First-principles data

Within r2SCAN, MnSc2HfS6 in R3 (at 300 K) is found to have a median phonon mean free path for heat conduction of 37 nm, a median velocity of the phonons responsible for heat conduction of 2.6 km s⁻¹ and a median phonon scattering time for heat-carrying modes of 12 ps.
NiTi2O2(PO4)2 in P21/c (at 300 K) was studied in r2SCAN+U, where its median phonon mean free path for heat conduction equals 36 nm, its median velocity of the phonons responsible for heat conduction equals 3.7 km s⁻¹ and its median phonon scattering time for heat-carrying modes equals 8.8 ps.
Within r2SCAN, beta-BeO (for T = 300 K) is found to have a median phonon mean free path for heat conduction of 110 nm, a median velocity of the phonons responsible for heat conduction of 6.5 km s⁻¹ and a median phonon scattering time for heat-carrying modes of 16 ps.
HfMnSe4 in P2/m (for T = 300 K) was studied in r2SCAN+rVV10, where its median phonon mean free path for heat conduction equals 57 nm, its median velocity of the phonons responsible for heat conduction equals 2.0 km s⁻¹ and its median phonon scattering time for heat-carrying modes equals 24 ps.
SmB3O6 in C2/c (at 300 K) was studied in r2SCAN, where its median phonon mean free path for heat conduction equals 7.7 nm, its median velocity of the phonons responsible for heat conduction equals 3.4 km s⁻¹ and its median phonon scattering time for heat-carrying modes equals 3.3 ps.
Au2Sr4BaO8 in I4/mmm (for T = 300 K) was studied in r2SCAN, where its median phonon mean free path for heat conduction equals 23 nm, its median velocity of the phonons responsible for heat conduction equals 2.8 km s⁻¹ and its median phonon scattering time for heat-carrying modes equals 8.5 ps.
PdSn4 in Ccce (at 300 K) was studied in r2SCAN, where its median phonon mean free path for heat conduction equals 29 nm, its median velocity of the phonons responsible for heat conduction equals 1.6 km s⁻¹ and its median phonon scattering time for heat-carrying modes equals 16 ps.
Within r2SCAN, MgCuBaF7 in P21/c (for T = 300 K) is found to have a median phonon mean free path for heat conduction of 28 nm, a median velocity of the phonons responsible for heat conduction of 2.6 km s⁻¹ and a median phonon scattering time for heat-carrying modes of 10 ps.
Within r2SCAN+rVV10, HfTeSe in C2/m (for T = 300 K) is found to have a median phonon mean free path for heat conduction of 58 nm, a median velocity of the phonons responsible for heat conduction of 1.8 km s⁻¹ and a median phonon scattering time for heat-carrying modes of 23 ps.
Within r2SCAN, SrGeOS in Pbcm (for T = 600 K) is found to have a median phonon mean free path for heat conduction of 18 nm, a median velocity of the phonons responsible for heat conduction of 2.2 km s⁻¹ and a median phonon scattering time for heat-carrying modes of 6.8 ps.
Within r2SCAN, CdBeSe2 in Pmc21 (at 300 K) is found to have a median phonon mean free path for heat conduction of 140 nm, a median velocity of the phonons responsible for heat conduction of 2.0 km s⁻¹ and a median phonon scattering time for heat-carrying modes of 66 ps.
V2O3F in Amm2 (for T = 300 K) was studied in r2SCAN+U, where its median phonon mean free path for heat conduction equals 25 nm, its median velocity of the phonons responsible for heat conduction equals 4.1 km s⁻¹ and its median phonon scattering time for heat-carrying modes equals 5.7 ps.